According to DFT-PBEsol, cesium sodium gallium fluoride (Cs$_2$NaGaF$_6$) [Fm$\bar{3}$m] has a calculated energy gap of 6.13 eV.
According to DFT (r2SCAN), Hf5Ni4Rh2As6 [P1] has a magnetic moment per atom of 0.00 μB per atom.
At the DFT (r2SCAN) level, A15 AlMo$_3$ [Pm$\bar{3}$n] shows a density of 8.64 g/cm³, a formation energy with respect to competing phases of -128 meV/atom, an E$_{coh}$ of 5.38 eV/atom and a total density of states (TDOS) at E$_F$ of 0.43 per eV per atom. In experiments on it, the density is 8.2 g/cm³.
According to DFT (r2SCAN), ClOTl [R$\bar{3}$m] has an average volume per atom of 19.6 Å³ per atom.
According to hybrid DFT (HSE06), CsFHgS [P$\bar{1}$] has a magnetic moment per atom of 0.00 μB per atom.
At the DFT (r2SCAN) level, the Fe-Pt compound Fe$_4$Pt [I4/m] shows a bulk modulus K of 197 GPa.
According to DFT (r2SCAN), niobium silicide (NbSi) [Cmcm] has a heat of formation of -0.61 eV/atom.
According to r²SCAN+U, copper manganese oxide (Cu$_2$MnO$_4$) [Imma] has a heat of formation of -1.25 eV/atom.
At the r²SCAN+D4 level, F$_3$ISi [P2$_1$/m] shows an average volume per atom of 21.8 Å³ per atom.
According to DFT (r2SCAN), Br$_3$NbSe [P2/c] has a heat of formation of -1.00 eV/atom.
At the the learned potential PET-OMATPES, at its own relaxed structure and not DFT's level, cesium yttrium vanadium oxide (CsYV$_2$O$_7$) [R3m] shows an equilibrium volume predicted by a machine-learned interatomic potential of 20.08 Å³ per atom, a formation energy ΔE$_f$ with structures relaxed and evaluated by a machine-learned interatomic potential of -2.880 eV/atom and an energy relative to competing phases from a machine-learning potential at its own optimized geometries of 29 meV/atom.
According to DFT (r2SCAN), manganese germanide (Mn$_2$Ge) [P$\bar{6}$2m] has a min(E$_{non}$-FM) − E$_{FM}$ of 58 meV per magnetic atom.
According to DFT (r2SCAN), niobium iron cobalt germanide (NbFeCoGe) [F$\bar{4}$3m] has an average volume per atom of 12.9 Å³ per atom.
At the DFT (r2SCAN) level, cesium potassium lead fluoride (Cs$_2$KPbF$_6$) [Fm$\bar{3}$m] shows a rigidity modulus of 15 GPa and a Young's modulus (Y) of 39 GPa.
According to DFT (r2SCAN), K2Ga2GeAs4 [Ibam] has an average volume per atom of 26.8 Å³ per atom.
At the DFT (r2SCAN) level, Mg2 O6 Ru1 Sc1 [P1, #1] shows a maximum atomic magnetic moment μ$_{max}$ of 1.56 μ_B and a min(E$_{non}$-FM) − E$_{FM}$ of -19 meV per magnetic atom.